Computed values

| formula | space group | system | method | remark | result |
|---|---|---|---|---|---|
| gaseous Pt(CO)2(CNMe)⁺ | - | doublet, cation of: dicarbonyl(methyl isocyanide)platinum | ωB97X-D3(BJ) | - | energy of zero-point vibrations 1.738 eV |
| alpha-quartz silica | - | Al on the Si site neighboring H at an interstitial site, charge -1, spin 1/2, about C1 symmetry, nucleus: O with 2 Si at 1.60 to 1.63 Å, 2.41 Å from the atom with the most spin | DD-PBE0 on HSE06 geometries | this charge is never the stable one | isotropic hyperfine parameter a for ¹⁷O -14.3 MHz; ¹⁷O dipolar hyperfine coupling T (A∥ = a_iso + 2T) -3.90 MHz; ¹⁷O NQCC -5.54 MHz; net unpaired spin inside the atomic Voronoi polyhedron 0.021 electrons |
| amorphous form of InGaZnO4 | - | O atom (bonded to 2 In and 1 Zn; 3.47 Å from the defect) at interstitial H (charge +1; as a hydroxyl; nearest metals Ga at 2.4 Å, Ga at 2.7 Å, Zn at 2.7 Å, Ga at 2.8 Å and Ga at 3.2 Å) | r2SCAN | such values missed their lab check; a learned potential made the glass; includes a lasting rearrangement of the glass | ¹⁷O quadrupole coupling C_Q (eQV_zz/h) 4.91 MHz; quadrupole asymmetry parameter η 0.37 |
| gas-phase addition of NH3 to MoO2Br2 to form Mo(NH2O)(OH)Br2 | - | - | PBE0-D3(BJ)//ωB97X-D3(BJ) | not checked against measurements; part of the path wasn't followed, so the barrier may be higher | enthalpy of the activated complex at 298 K relative to the separated-reactant asymptote (triplet route, elementary step 2 of 2) 266.8 kJ mol⁻¹ |
| Ge(111) with one Cl bonded to every outermost Ge atom | - | etch step H(g) → H (on its neighbour Ge), with none of the surface's bonds parted (the first reaction of H• near the Ge-Ge back bond of (*Ge)3GeCl), 1.25 nm² cell | HSE06-D3(BJ)//r2SCAN+rVV10 with a CCSD(T) cluster correction | this method missed its lab check on barriers; a lower path may exist; another bond may react more easily; semilocal DFT tends to lower or remove radicals' barriers; the saddle may be that of another motion | E(TS) − E(adsorbed state) 0.18 eV; relative energy of the transition state, with the separated reactants as zero 0.17 eV; effective barrier, defined as the largest rise from any state to a later state 0.18 eV |
| reaction Mo(HN(CH3)2)(N(CH3)2)(NH2)* → Mo(N(CH3)2)(NH2)* + HN(CH3)2* on Mo/N-terminated β-Mo2N(001) | - | - | harmonic transition-state theory on RPBE//rev-vdW-DF2 | only an estimate, as no saddle converged | log10 kf(200 °C) in s⁻¹ 7.4; log10 kf(300 °C) in s⁻¹ 8.6; log10 kf(400 °C) in s⁻¹ 9.4; log10 of the reverse reaction rate per site in s⁻¹ at unit coverages and 300 °C 7.8 |
| zirconium disilicide | Cmcm, No. 63 | P on the Si site, the 4c Si site whose nearest neighbor is Si at 2.39 Å | PBEsol + defect scattering theory | not checked against measurements | direction-averaged residual resistivity per atomic percent in the dilute limit 3.19 μΩ cm per at.% |
| gas-phase ion-pair formation e⁻ + CH2NMe2 → CH3N(CH)CH3⁺ + H⁻ + e⁻ | - | parent molecule: dimethylaminomethyl radical | PBE0-D3(BJ)//ωB97X-D3(BJ) | not checked against measurements | thermochemical reaction threshold ΔE(0 K) 9.87 eV |
| the gas-phase dissociative electron attachment e⁻ + GaMe2(CH2tBu) → GaMe2⁻ + CH2tBu | - | - | PBE0-D3(BJ)//ωB97X-D3(BJ) | not checked against measurements | thermochemical reaction threshold ΔE(0 K) 2.10 eV |
| Ge–Si bond oxidation by peracetic acid in water (Ge(OH)3–SiH3 cluster model of SiGe) | - | 3 further explicit waters, etchant at 1 mol/L, an alternative to the lowest path found, one-step oxidation | r2SCAN-D4/SMD//B3LYP-D4 | this method missed its lab check; ωB97M-V's barriers for Ge and SiGe are far above those from measured etch rates | ΔG‡(25 °C, largest rise from reactants or any earlier minimum) 70.5 kJ mol⁻¹ |
| nitrided SiO2 film on the Si(001) substrate | - | O atom (bonded to 2 Si at 1.61 to 1.64 Å with an angle of 152°; 2.0 Å from the defect's centre; 5.5 Å into the amorphous SiO2 from the interface) at a Si dangling bond (backed by three O) with added F (charge 0; 5.6 Å into the amorphous SiO2 from the interface) in a stack | HSE06 ΔSCF | atoms' shifts narrowly missed their lab check; one small model of the interface | O 1s core-level shift relative to the same atom in the defect-free structure 0.37 eV |
| hydroxylated monoclinic ZrO2(-111) facet bearing 4.5 bridging OH groups per square nanometer | - | reaction Hf(OtBu)4 → Hf(OtBu)3* + OtBu* (Hf(OtBu)4 = tetrakis(tert-butoxo)hafnium), 1.33 nm² cell | HSE06-D3(BJ)//r2SCAN+rVV10 | r2SCAN+rVV10 missed its lab check on barriers; a lower path may exist; crowded by its periodic images; the saddle may be that of another motion | transition-state level, with the zero of energy at the separated reactants -1.80 eV |
| decomposition of chemisorbed or physisorbed NH2 to surface-bound NH and H on Al/Co-terminated CoAl(110) | - | - | harmonic transition-state theory on RPBE//rev-vdW-DF2 | - | log10 kf(200 °C) in s⁻¹ 7.7; log10 kf(300 °C) in s⁻¹ 8.7; log10 kf(400 °C) in s⁻¹ 9.3; log10 of the reverse reaction rate per site in s⁻¹ at unit coverages and 300 °C 3.4 |
| hydrogen at the coincidence-lattice interface of rhodium (111) with the tantalum-terminated (0001) face of WC-type TaN | - | one solute atom per 1.00 nm², matched at 16:13 surface cells, rotated by 13.9°, TaN strained by 1.5% and 1.5% | PBEsol | not checked against measurements; an idealized interface, with no sites tried inside the TaN | E_seg at the most stable segregation site, relative to an interstitial site in bulk Rh (negative if bound) -0.34 eV |
| the gas-phase reaction TaI5 + H2 → TaHI4 + HI | - | - | ωB97M-V//PBE0-D3(BJ) | not checked against measurements | enthalpy of activation, ΔH‡, at T = 298 K for a single step, with separated reactants as the zero of enthalpy 86.5 kJ mol⁻¹; Gibbs free energy of activation at 298 K and 1 bar (one step, relative to separated reactants) 122 kJ mol⁻¹; Gibbs free energy of activation at 500 K and 1 bar (one step, relative to separated reactants) 148 kJ mol⁻¹; Gibbs free energy of activation at 700 K and 1 bar (one step, relative to separated reactants) 174 kJ mol⁻¹ |
| amorphous indium gallium zinc oxide with an atomic ratio of In:Ga:Zn = 4:2:3 | - | O atom (bonded to 3 In at 2.05 to 2.11 Å), defect-free, quenched sample 2 | LAK on r2SCAN geometries | such values missed their lab check; a learned potential made the glass | ¹⁷O quadrupole coupling C_Q (eQV_zz/h) 5.37 MHz |